Computed values

Compound & System & Theory & Remark & Shortest bond length Cl-Ir (to the surface) [Å] & Longest bond length Cl-Ir (to the surface) [Å] & Height above the adsorbate-free surface's top heavy atom [Å] \\
\hline
bare Ir(111) & Cl atom (bonded to 3 Ir of the surface) of reacted SiHCl3 (split into Cl2Si (on Ir), H (on Ir) and Cl (on Ir)), coverage 0.98 per nm² & r²SCAN+rVV10 & other products may be lower & 2.48 & 2.49 & 1.9 \\